DFT results

Bi2Pb3S6 (C2/m) by HSE06 hybrid DFT → calculated least direct gap 1.01 eV, calculated band gap with spin-orbit coupling 0.47 eV
NbCsB2O6 (Pmn21) by HSE06+D3 → calculated least direct gap 5.17 eV, calculated band gap with spin-orbit coupling 4.91 eV, density 3.97 g/cm³, energy above competing phases -7 meV/atom